Calculated properties

Hf₃Se₂S [#189] / r2SCAN+rVV10 / formation energy from the elements: -1.50 eV per atom